rVV10 predicts that monoclinic ThSe₂Cl₂ (C2/m) has a Hill-averaged shear modulus G_H of 10.44 GPa, an E_Hill of 27.24 GPa and a Poisson's ratio from the Hill-averaged bulk and shear moduli of 0.304.
DFT-PBEsol predicts that the (110) monoclinic CuAg₄ surface (C2/c) (8.7 Å thick film) (remark: doubtful) has an electronic density of states near the Fermi level (within about 0.2 eV) of 0.332 states/eV per atom.
MS1 predicts that Sc4As3Se (Pm-3m) has a V/N of 20.7 Å³ per atom.
PBE0 predicts that a carbon-for-oxygen substitution (3-fold site) in orthorhombic strontium tin oxide (SrSnO₃) (Imma) (1/18 substitution) has a theoretical largest gap near E_F of 3.377 eV, a theoretical energy separation between the highest filled and lowest empty states of 3.377 eV, a cell spin magnetic moment of 2 μB and a max. atomic spin moment m_s of 0.833 μB. Measurements on SrSnO3 (Pnma) find an optical gap of 3.88 eV (298 K, direct allowed, undoped sample, UV-visible absorption).
HISS predicts that the (112̄0) rhombohedral NbAlC₂ surface (R3̄m) (9.3 Å thick film) (remark: doubtful: it includes the strain energy of another functional's geometry) has a surface energy of 2.98 J/m2.
HSE12 predicts that the (100) surface of AgGa2AsSe2 (I-4m2) (8.0 Å film) has a theoretical smallest valence-to-conduction band gap at the same k-point of 0.672 eV.
mTASK gives RuAsSe (P21) a harmonic average of the effective mass of holes over crystal directions of 0.866 m₀.
DFT-PBEsol predicts that a vanadium-for-molybdenum substitution in rhombohedral MoW₃Ta₃ (R3m) (1/4 substitution) has a substitution energy E_sub of 0.30 eV.
DFT-PBEsol predicts that a nitrogen-for-tellurium substitution in tetragonal Zr₅Te₄ (I4/m) (1/12 substitution) has an electronic density of states near the Fermi level (within about 0.4 eV) of 0.648 states/eV per atom.
DFT (LDA) gives an antimony-for-iron substitution in L12 Pd₃Fe (25% Sb doping) an electronic density of states near the Fermi level (within about 0.4 eV) of 0.958 states/eV per atom, a spin polarization near the Fermi level of -45.77 %, a cell spin magnetic moment of 12.46 μB and a max. atomic spin moment m_s of 3.198 μB.
DFT (r2SCAN) predicts that the (100) tetragonal ordered Cd₀.₂Hg₀.₈Te surface (I4̄m2) (4.6 Å thick film) has a theoretical band-gap energy of 1.60 eV. Experiment gives bulk Cd0.2Hg0.8Te (alloy, F-43m) a band gap of 0.16 eV (298 K, optical absorption).
DFT-PBEsol gives monoclinic InCdZnNaS₄ (Cm) a Hill-averaged shear modulus G_H of 12.16 GPa, an E_Hill of 33.50 GPa, a highest phonon frequency at q = 0 for the cell used in the calculation of 331.6 cm^-1, an energy of mixing ΔE_mix (reference states: NaCd₂InS₄ and NaZn₂InS₄, both in space group Cm) of 1.824 meV per atom, a Poisson's ratio from the Hill-averaged bulk and shear moduli of 0.378 and a polycrystalline longitudinal sound velocity of 4.000 km s⁻¹.